Calculated properties

Ti-Ag-Al compound TiAg2Al in No. 123
functional: DFT-PBEsol
B0: 120 GPa

C8H10 in No. 61, (100) biaxial strain, ε = -1.5%
functional: rVV10
lowest optical-branch frequency at the BZ center (negative for an imaginary mode): 17.56 cm⁻¹

Hf-Mo-Fe compound HfMoFe in No. 74
functional: optPBE-vdW
remark: doubtful: it includes the strain energy of another functional's geometry
formation energy per atom: -0.16 eV atom⁻¹

scandium lead tantalum oxide ScPb2TaO6 in No. 87, 6 GPa
functional: DFT (LDA)
calculated smallest direct gap: 2.337 eV